Calculated properties

At the r2SCAN+rVV10 level, anatase TiO2 co-doped with 1 V on Ti and 1 N on O sites per 16 formula units (most stable configuration found, stress-free, Pm symmetry) (remark: not checked against measurements) shows a lattice constant along the shortest axis of 3.765 Å, a second-longest lattice constant of 3.797 Å, a maximum lattice parameter of 9.476 Å, a volume per formula unit of 33.87 Å³ and a max. displacement from ideal site of 0.26 Å. According to r2SCAN+rVV10, α-PbO2-type TiO2 with 2 Ga for Ti and 1 W for Ti in 16 formula units (lowest arrangement found, stress-free, space group P1) (remark: not checked against measurements; the α-PbO2-type cell's phonons weren't tested) has a lattice constant along the shortest axis of 4.534 Å, a second-longest lattice constant of 4.895 Å, a maximum lattice parameter of 5.508 Å, a volume per formula unit of 30.56 Å³ and a max. displacement from ideal site of 0.12 Å. According to r2SCAN+rVV10, Gd/Ta co-substituted anatase TiO2 with 1 Gd and 1 Ta on the Ti sublattice per 16 f.u. (minimum-energy configuration among those examined, symmetry P1, at zero applied stress) (remark: not checked against measurements) has a lattice constant along the shortest axis of 3.806 Å, a second-longest lattice constant of 3.810 Å, a maximum lattice parameter of 9.748 Å, a volume per formula unit of 35.33 Å³ and a max. displacement from ideal site of 0.29 Å.